First-principles data

rhombohedral SnSbTe2 [R-3m]
functional: r²SCAN, from the optical spectrum
Drude plasma energy ħω_p: 7.42 eV

monoclinic Ba2As3P4Br [P2_1/m]
functional: r²SCAN+rVV10
computed Eg^dir: 1.57 eV